Q: What does hybrid DFT (HSE06) give for NaCaAs (space group F-43m) (on the lattice of NaCaP)?
A: The calculated band gap is 2.48 eV.

Q: What does HSE06+D3 give for alpha-oxygen (at 4.5 GPa)?
A: The lowest zone-centre optic mode frequency (negative when imaginary) is 51.86 cm-1.

Q: What does r2SCAN+D3(BJ) give for monoclinic TeBr3 (space group Cm) (at 2 GPa)?
A: The lowest zone-centre optic mode frequency (negative when imaginary) is 40.24 cm-1.

Task: estimate the r2SCAN+rVV10 result for CdFe2SiP (space group I4mm).
Answer: atomic volume 13.4 A^3/atom

Q: What does DFT (r2SCAN) give for triclinic SiGeO4 (space group P1) (remark: without LO-TO splitting)?
A: The highest phonon wavenumber at q = 0 (without LO–TO splitting) is 1117 cm-1.

Task: estimate the MS1 result for cubic ZrHfBa2O6 (space group Fm-3m) (at 10 GPa).
Answer: calculated minimum direct band gap 3.917 eV

Q: What does DFT-LDA give for orthorhombic Al2InNP2 (space group Imm2) (+1.5% (001) biaxial strain)?
A: The total energy per atom referenced to zero strain is 3.048 meV per atom and the mean biaxial stress (tension positive) is 1.849 GPa.

Q: What does DFT-LDA give for Sr2PdTeO6 (space group C2/m)?
A: The m_h* (harmonic average over directions) is 2.980 m_e.

Task: estimate the DFT (r2SCAN) result for Ba2TiSnO6 (space group Fm-3m).
Answer: atomic volume 13.4 A^3/atom

Task: estimate the vdW-DF-cx result for Ni4BC (space group P4/mmm) (on the lattice of Ag4BC).
Answer: calculated band gap 0.00 eV

Q: What does DFT (r2SCAN) give for magnesium metasilicate post-perovskite (space group Cmcm)?
A: The lowest zone-centre optic mode frequency (negative when imaginary) is 205.4 cm-1, the average lattice thermal conductivity at 300 K is 16.55 W/mK and the direction-averaged lattice contribution to the thermal conductivity at 300 K with every element isotopically pure is 16.83 W/mK.
In experiments on MgSiO3 (enstatite, Pbca), the thermal conductivity is 4.34 W/(m K) (293 K).

Task: estimate the DFT (r2SCAN) result for tetragonal TlLi2AsSe4 (space group I-42m).
Answer: effective mass of electrons 1.48 m_e

Task: estimate the PET-OMat-S (machine-learned potential) result for orthorhombic ZnPd2Mg2 (space group Immm).
Answer: E_form -0.56 eV per atom

Q: What does r2SCAN+SOC give for rhombohedral Cd3MgS2Se2 (space group R-3m)?
A: The atomic volume is 21.0 A^3/atom.

Q: What does PET-OMAD-S+D3(BJ) (machine-learned potential) give for orthorhombic NaK2SbS2Se2 (space group Fmm2) (remark: doubtful: the cell and its end members may not have kept one structure)?
A: The enthalpy of mixing ΔH_mix from the Fmm2 end members Na3SbS2Se2 and K3SbS2Se2 is -5.048 meV per atom.

Q: What does DFT (r2SCAN) give for PdCu2 (space group C2/m) (remark: without LO-TO splitting)?
A: The highest phonon wavenumber at q = 0 (without LO–TO splitting) is 243 cm-1.

Q: What does DFT-LDA give for fcc palladium?
A: The density of states within about 0.2 eV of the Fermi energy is 2.138 states/eV per atom, the Fermi velocity averaged over the Fermi surface is 3.092 10⁵ m/s, the G_Hill is 61.91 GPa, the E_VRH is 170.3 GPa, the elastic constant C11 is 274.3 GPa and the elastic constant C12 is 204.8 GPa.
In the lab, Pd (Fm-3m) shows a shear modulus of 43 GPa (polycrystal), a Young's modulus of 123 GPa (polycrystal, 293 K), a C11 of 222.13 GPa (single crystal, 293 K, ultrasonic) and a C12 of 175.2 GPa (280 K).

Q: What does vdW-DF2 give for rhombohedral Ta5Si (space group R-3m)?
A: The atomic volume is 18.7 A^3/atom.

Task: estimate the hybrid DFT (HSE06) result for NbVRu2 (space group P4/mmm).
Answer: K_0 267 GPa

Q: What does DFT (PBEsol) give for Ni6AgSb (space group P-6m2)?
A: The E_form is 0.00 eV per atom.

Task: estimate the r2SCAN+rVV10 result for Ge2Sc2Se5 (space group R3m).
Answer: atomic volume 24.0 A^3/atom

Q: What does DFT (r2SCAN) give for orthorhombic Sr4N2Se (space group Cmcm) (in the Ca4N2Se lattice)?
A: The nearest-neighbor distance averaged over all atoms is 2.491 Å and the avg. 1NN shell distance (Sr site) is 2.505 Å.

Task: estimate the hybrid DFT (HSE06) result for scheelite-type calcium tungsten oxide (shear strain of +1.12% between the [110] and [001] directions).
Answer: nearest-neighbor distance averaged over all atoms 1.890 Å, shortest W–neighbor distance in the first coordination shell 1.779 Å and first-shell W bond distance (max.) 1.781 Å

Task: estimate the HSE06+D3(BJ) result for WMo2S5Te (space group Cm).
Answer: E_form -0.91 eV per atom

Task: estimate the PBEsol+D3 result for Mg2AlGa3O8 (space group R-3m) (+3% shear strain between [11-20] and [1-100]).
Answer: total energy per atom referenced to zero strain 2.663 meV per atom and shear stress τ 2.764 GPa

Task: estimate the PET-OMat-S+D3(BJ) (machine-learned potential) result for monoclinic BiMg4PN6 (space group Cm).
Answer: K_0 125 GPa

Task: estimate the hybrid DFT (HSE06) result for rhombohedral Sn2Pb3SeTe4 (space group R-3m).
Answer: calculated minimum direct band gap 0.700 eV

Q: What does DFT (PBEsol) give for cubic VRb3Se4 (space group I-43m) (remark: doubtful: the cell is unstable against strain in DFT)?
A: The elastic constant C11 is 36.81 GPa, the elastic constant C12 is 4.30 GPa and the elastic constant C44 is -5.30 GPa.

Q: What does HSE03+SOC give for tetragonal Rb4SSe (space group P4/mmm)?
A: The calculated minimum direct band gap is 2.505 eV, the G_Hill is 7.45 GPa, the E_VRH is 19.29 GPa, the elastic constant C11 is 25.15 GPa, the elastic constant C12 is 12.33 GPa and the elastic constant C13 is 9.45 GPa.

Task: estimate the DFT (r2SCAN) result for tetragonal Ni2PdPtSi2 (space group P4mm) (under uniaxial strain of -0.8% in the [001] direction).
Answer: calculated band gap 0.00 eV

Q: What does EAM (force field) give for Cu3Al (space group I4/mmm)?
A: The total energy with respect to the Fm-3m structure is -88.23 meV per atom.

Q: What does DFT (PBEsol) give for BaCu2GeS3Se (space group P1) (-2% biaxial strain in the (100) plane)?
A: The total energy per atom referenced to zero strain is 4.899 meV per atom and the mean biaxial stress (tension positive) is -1.776 GPa.